Computed values

rev-vdW-DF2 gives a sheet of HfTiS2Se2 (space group Pm) (1 layer) an electron affinity of 5.69 eV.